Simulation summary

a mean-field microkinetic model on optB88-vdW//rev-vdW-DF2 (worse than guessing on published processes) predicts that thermal ALD growth of molybdenum on the Mo(111) surface from sequential pulses of Mo((CH3)3CN)2(N(CH3)2)2 and then H2O (doses: 10 Pa for 2 s then 100 Pa for 10 s, with 5 s purges) (remark: this model missed its lab check; the model has no sink for the precursor's carbon, so any that stays limits growth; saturation is unsure, as dense layers rebuild the surface; self-limited growth, with solid MoO2 favoured; not yet steady) has a net Mo growth per cycle (300 °C) of 0.43 atoms/nm².